Simulation summary

According to hybrid DFT (HSE06), Sr6ScGaB6O18 in R-3, #148 has a magnetic moment per atom of 0.00 Bohr magnetons per atom.
At the r2SCAN, from the optical spectrum level, Ta2CN in P4/mmm shows a Drude plasma frequency of 9.32 eV.
At the DFT (r2SCAN) level, Ti3Sc5N8 in R-3m, #166 shows a minimum over directions of the phonon-limited resistivity ρ at 300 K (r2SCAN, with SOC correction if any) of 15.05 μΩ-cm.
According to HSE06+D3, P4Se3 in Pnma, #62 has a magnetic moment per atom of 0.00 Bohr magnetons per atom.
At the DFT-PBEsol level, SnPdLu in P-62m, #189 shows a modulus of rigidity (G) of 36 GPa and a Young's modulus of elasticity of 98 GPa.
According to phonons at Γ and the response to a field (r2SCAN+rVV10), ZnHgMg2Se4 in I-42m, #121 has an ε_static as supplied to AMSET of 10.0 and an effective energy of the polar optical phonons of 21 meV.
At the DFT (r2SCAN) level, Al5As3S3 in Pmm2, #25 shows a calculated Eg^dir of 1.97 eV.
At the r2SCAN+U level, the (10-14) face of GaCoLa2O6 in R-3, #148 (treated as non-magnetic) shows a valence band maximum below the vacuum level of 6.08 eV.
According to r2SCAN+DMFT at 600 K with a fixed double counting, paramagnetic, with an assumed rate for phonons, Co4Fe3Si in I4/mmm, #139 has an electrical resistivity at 600 K from dynamical mean-field theory of 138 μΩ-cm and a DMFT Seebeck coefficient at 600 K of -19.9 μV K⁻¹.
At the DFT (r2SCAN) level, CuLa4 in C2/m, #12 shows a magnetic moment per atom of 0.00 Bohr magnetons per atom.
At the an independent-particle absorption spectrum (r2SCAN+U) level, Mo2Sr3O7 in C2/c, #15 shows a maximum theoretical power conversion efficiency (PCE) of a solar absorber layer 100 nm thick of 11.3 %.
According to DFT (r2SCAN), monoclinic Pt2LaGe2 in P21/c, #14 has a minimum Grüneisen parameter of zone-center modes above 50 cm⁻¹ of 0.69, a −∂ln ω/∂ln V of the highest-frequency phonon at Γ of 1.91, a pressure coefficient dν/dP of the highest optical mode at Γ of 3.26 cm⁻¹ per GPa, a highest zone-centre vibrational wavenumber excluding the longitudinal-optical (LO) shift of 232 1/cm, a pressure coefficient of the highest-frequency Raman mode of 3.26 cm⁻¹ per GPa and a bulk modulus K under hydrostatic loading of 136 GPa.